Simulation summary

SevenNet-0 (machine-learned potential) run on KLiTa2O6 (R32) finished: frequency of the lowest Γ-point optical mode (negative values denote imaginary frequencies) = -166.6 cm^-1